{"compound": "Ni/Si-terminated NiSi(111) with an adlayer of C atoms", "system": "surface cell area 1.16 nm²", "method": "r2SCAN+rVV10//rev-vdW-DF2", "remark": "not checked against measurements; lies above a mixture of thinner and denser layers in rev-vdW-DF2", "ΔEf per adsorbate at 3.5 nm^-2 vs. CH4(g) and H2(g), mean [eV]": 2.16}
{"compound": "the gas-phase reaction Ir(EtCp)(chd) → Ir(cyclo[C(CH2)CHCHCHCH])(chd) + CH3", "system": "chd: 1,3-cyclohexadiene", "method": "CCSD(T)//PBE0-D3(BJ)", "remark": "not checked against measurements", "reaction enthalpy at 298 K [kJ mol⁻¹]": 338.2}
{"compound": "amorphous In-Ga-Zn oxide (In:Ga:Zn = 1:4:1)", "system": "Zn atom (neighbours O at 1.92, 1.98, 2.02 and 2.04 Å; nearest metal Ga at 2.89 Å; 4.64 Å from the defect) at an O vacancy holding two H (charge +1; as H2; the missing O was bonded to 3 Ga; nearest metals Ga at 1.9 Å, Ga at 2.4 Å, Ga at 2.8 Å, Ga at 3.0 Å and Ga at 3.2 Å)", "method": "r2SCAN", "remark": "not checked against measurements; a learned potential made the glass; the isotropic part lacks core polarization; this form is never the stable one in HSE06", "⁶⁷Zn isotropic hf coupling [MHz]": 10.6, "zinc-67 principal hyperfine parameter A of smallest magnitude [MHz]": 10.1, "intermediate-magnitude principal component of the zinc-67 hyperfine interaction [MHz]": 10.5, "⁶⁷Zn hyperfine tensor eigenvalue of greatest magnitude [MHz]": 11.3}
{"compound": "monoclinic ZrO2", "space_group": "#14", "system": "Zr-site Os, overall spin moment 1 μB when the defect charge is +3, 2 μB when it is +2", "method": "DD-r2SCAN", "remark": "such values missed their lab check", "structural relaxation energy of the q = +3 state from the atomic positions of the q = +2 state [eV]": 0.84, "Huang–Rhys factor on the q = +3 potential energy surface, starting from the q = +2 structure": 18, "ħω_eff, charge state q = +3, along the +3/+2 configuration coordinate [meV]": 37, "structural relaxation energy of the q = +2 state from the atomic positions of the q = +3 state [eV]": 0.92, "Huang–Rhys factor on the q = +2 potential energy surface, starting from the q = +3 structure": 21, "ħω_eff, charge state q = +2, along the +3/+2 configuration coordinate [meV]": 38}
{"compound": "NH3 adsorbed on Si0.5Ge0.5(100)-(2×1), with one H on each dimer atom", "system": "coverage 0.82 per nm², intact", "method": "ωB97M-V//r2SCAN+rVV10", "remark": "not checked against measurements; one random arrangement of the alloy", "E_slab+ads − E_slab − E_ads,free [eV]": -0.32}
{"compound": "WOCl4 on hydroxylated anatase TiO2(001) with 4.7 terminal OH per nm²", "system": "adsorbed without dissociation, 0.78/nm²", "method": "r2SCAN+rVV10", "remark": "not checked against measurements; the real surface's reconstruction is left out", "E_slab+ads − E_slab − E_ads,free [eV]": -1.21}
{"compound": "melt-quenched amorphous InGaZnO4 (quench rate 3 K/ps)", "system": "Ga atom (bonded to 4 O; 3.62 Å from the defect) at an O vacancy holding one H (charge +1; as H on metal; the missing O was bonded to 3 In; nearest metals In at 1.9 Å, In at 2.2 Å, In at 2.3 Å, Ga at 2.9 Å and Ga at 3.5 Å)", "method": "r2SCAN", "remark": "not checked against measurements; a learned potential made the glass; without the cell's charged background, about 0.2 eV higher per unit of positive charge; with the core hole its sign may differ", "initial-state Ga 1s binding energy relative to the average for gallium in the defect-free film [eV]": -0.28, "initial-state Ga 1s core-level shift (CLS) from the same atom's binding energy in the pristine structure [eV]": 0.12}
{"compound": "W(110) (clean surface)", "system": "reaction Hf(NO3)4 → HfN4O12* (with its ring open) at a full inhibitor layer of (dimethylamino)trimethylsilane (bound by SiMe3(NMe2) → SiC5H14N* + ½ H2; 2.0 per nm²), less one molecule per cell,, 1.48 nm² supercell", "method": "optB88-vdW//r2SCAN+rVV10", "remark": "not checked against measurements; other bonds change too", "ΔE_rxn (separated reactants → adsorbed products) [eV]": -19.73}